Calculated properties

crystal; system; functional; remark; passivation reaction energy ΔE_r (products minus reactants, Cl2 molecules as the atom reservoir, E_F at mid-gap of Si) [eV]; ΔE_pass (from HCl, 1/2 H2 released, E_F at Si midgap, negative if exothermic) [eV]
Si_3≡Si• + Cl near the Si2N2O/Si(001) interface; 1.0 Å into the Si from interface 2; HISS; "one site in one model; the site was built around H, so may be tight; a lower structure may be missing; not checked against measurements"; -1.40; -0.38